Calculated properties

When the reaction Ru(EtCp)2 → C14H17Ru* + H* (by C-H scission; Ru(EtCp)2 = bis(ethylcyclopentadienyl)ruthenium) at a full inhibitor layer of butanethiol (bound by BuSH → C4H9* + S* + ½ H2; 2.7 per nm²) on bare W(110) (1.48 nm² cell) is calculated with r²SCAN+rVV10 (remark: an unconfirmed saddle; the inhibitors move aside, over an unknown barrier), the length of the reacting C–H bond in the transition-state structure is 1.33 Å, the length of the reacting H–W bond in the transition-state structure is 2.86 Å and the length of the reacting C–W bond in the transition-state structure is 2.49 Å.

When an O atom (bonded to C, and to Si of the surface) of intact adsorbed HCOOH on (111)-oriented CoSi₂ with a bare surface ending in the atomic planes Si, Co, Si (coverage 0.91 per nm²) is calculated with r²SCAN ΔSCF on r²SCAN+rVV10 geometries (remark: its lab check passed, but had no case like this; at best metastable, as a reacted form is lower), the binding energy Eb of the oxygen 1s level with respect to the Fermi energy after calibration to one experimental line is 533.13 eV.

We ran r²SCAN+rVV10//rev-vdW-DF2 on the reaction Ru(dmbd)(CO)3* + O* → Ru(CO)3* + CH3C(CH2)C(CH3)CH2O* on Ru(10-15) (dmbd: 2,3-dimethylbutadiene) (remark: the same calculation in rev-vdW-DF2 missed its lab check; only an estimate, as no saddle converged) and found that its transition-state energy relative to the separately adsorbed reactants is 2.80 eV.

When an N atom (in C4H11NSi; bonded to 2 C and Si; accepting an H bond from O) of the adsorbed product of the step O-SiH2(NEt2)* + H → O-SiH(NEt2)* + H2 (earlier: SiH2(NEt2)2 binds at O-H and loses NEt2 as HNEt2) on α-cristobalite SiO2(101) with 4.9 single silanols per nm² (coverage 0.61 per nm²) is calculated with r²SCAN on r²SCAN+rVV10 geometries (remark: the product may have lower forms), the N Bader charge (ground state) is -1.52 e, the final-state Bader charge of N, including the core-hole charge is -1.33 e and the adsorbate's uptake of Bader electrons in response to core ionisation (overstates the charge transfer) is 0.14.

When the dissociation of adsorbed Cu(P(CH₃)₃)(acac) into Cu(acac)* and P(CH₃)₃* on Cu(111) (acac: acetylacetonate) is calculated with optB88-vdW//rev-vdW-DF2 (remark: this method puts whole depositions too far uphill), the energy change of the surface reaction, each species adsorbed on its own is 0.00 eV.

When a Se vacancy near the interface of amorphous HfO2 on monolayer WSe2 (1.6 Å into the monolayer WSe2 from interface 2, at a site bonded to 3 W) is calculated with HISS (remark: one site in one model; the same calculation in HSE06 missed its lab check), the U_eff (q = -1) is 0.66 eV.

We ran r²SCAN+rVV10 on the reaction Si-N + H2 → Si-H + H-N of one molecule with one Si-N bond in Si-rich hydrogenated amorphous silicon nitride (a-SiN:H, 13 at.% H, Si₅₂N₅₆H₁₆ supercell) (at one 1.71 Å bond picked as typical, with the attacked Si bonded to 4 N, and the leaving N to 3 Si at angles of 105° and 117° to the bond, with the molecule beside it, before it reacts) (remark: the glass is a bond-switching model) and found that its partial charge of the attacked silicon from Bader analysis is 3.08 e, its q_Bader(leaving N) is -2.31 e, its Bader charge of the molecule-derived attacking H is 0.00 e and its atoms-in-molecules (AIM) net charge of the transferred hydrogen is -0.01 e.

When an In atom (bonded to 6 O; 3.48 Å from the defect) at an O vacancy (charge +2; the missing O was bonded to 4 In; nearest metals In at 2.4 Å, In at 2.4 Å, In at 2.5 Å, In at 2.7 Å and Zn at 3.0 Å) in amorphous In-Zn-O with In:Zn = 1:2 is calculated with HSE06 on r²SCAN geometries (remark: such values missed their lab check, which had only other elements; a learned potential made the glass; the structure isn't a minimum in HSE06), the ¹¹⁵In NMR quadrupolar coupling parameter C_Q is 249 MHz.

When Pt_Si-C_Si in Si (charge -1, spin 1/2, about Cs symmetry, nucleus: Si with 1 Pt at 2.34 Å and 3 Si at 2.36 to 2.41 Å, 2.34 Å from the atom with the most spin, mean of 2 alike) is calculated with DD-PBE0 on HSE06 geometries (remark: rough, as it's sensitive to the k-mesh; the isotropic part lacks core polarization), the A_iso(²⁹Si) is -20.7 MHz and the ²⁹Si anisotropic HFCC A_aniso (A∥ = A_iso + 2A_aniso) is -3.73 MHz.

We ran DFT-r2SCAN on titanium at the coincidence-site-lattice interface between iridium (111) and titanium-terminated TiN(111) (substituting on the most compressed Ir site, one solute atom per 1.02 nm², matched at 16:13 surface cells, rotated by 13.9°, TiN strained by 0.8% and 0.8%) (remark: not checked against measurements; an idealized interface, with no sites tried inside the TiN) and found that its E_seg relative to a substitutional site in bulk Ir (negative if bound) is 0.30 eV.

We ran r²SCAN + a Boltzmann size-effect model on LiRhIn2 (Fm-3m) ((111) top surface, current along [10-1], single crystal with fully diffuse surfaces) (remark: not checked against measurements; its bulk resistivity comes from a calculation that missed its lab check) and found that its square-wire resistivity at 295 K and 5 nm linewidth is 28.6 μΩ cm, its square-wire resistivity at 295 K and 10 nm linewidth is 18.3 μΩ cm and its square-wire resistivity at 295 K and 20 nm linewidth is 13.2 μΩ cm.

We ran LC-ωPBE on a Si dangling bond (backed by two Si and one Ge, a centre of the Pb family) near the interface of SiO₂ on Si₀.₇₅Ge₀.₂₅(001) coherently strained to Si (0.9 Å into the Si0.75Ge0.25 from interface 1, total charge 0, reaction: Si• + NH3 → Si-NH2 + H) (remark: one path at one site in one model; the bonds that change differ from those named; the released atom ends up bonded, not free; may include a change elsewhere in the stack; the products have a lower arrangement; not checked against measurements) and found that its energy of the final state with respect to the neutral dangling bond plus free NH₃ is 0.15 eV.

When the second intermediate in the aqueous cleavage of the Hf-O bond of Hf(OH)3-OHf(OH)3 (a cluster model of HfO2) by H2PO4⁻ (3 further explicit waters, etchant at 1 mol/L, a path on which the metal first binds the new group; at this point: with the bond whole and a new group other than water on the metal) is calculated with ωB97M-V/SMD//B3LYP-D4, the bond order (Wiberg) of the Hf–O linkage to the departing fragment is 0.85, the q_IAO(central Hf) is 1.67 e and the intrinsic atomic orbital (IAO) charge of the departing oxygen is -0.85 e.

We ran optB88-vdW//r²SCAN+rVV10 on the reaction OH* + BuSH → SBu* + H2O (BuSH = butanethiol) on hydroxylated monoclinic ZrO2(-111), with 4.5 bridging OH per nm² (1.33 nm² cell) (remark: not checked against measurements) and found that its final-state energy with products adsorbed, relative to reactants at infinite separation is -1.24 eV, its energy of the separated products relative to the separated reactants is -0.18 eV and its desorption energy of the gaseous by-product is 1.06 eV.

We ran r²SCAN on r²SCAN+rVV10 geometries on intact adsorbed SF6 on clean AlN(101̄0) surface (coverage 1.08 per nm²) (remark: at best metastable, as a reacted form is lower) and found that its adsorbate-induced VL shift vs. the surface before adsorption is -0.65 eV.

We ran DFT-r2SCAN on Zr₂Ni₂Sn intermetallic (#127) (remark: not checked against measurements; the phonons aren't converged; the lattice has imaginary phonons at 295 K in one or more functionals) and found that its ρλ along the a axis at constant λ is 36.0 ×10⁻¹⁶ Ω m², its ρλ along the c axis at constant λ is 8.04 ×10⁻¹⁶ Ω m² and its direction-averaged ρ₀λ product (constant mean free path approximation) is 16.7 ×10⁻¹⁶ Ω m².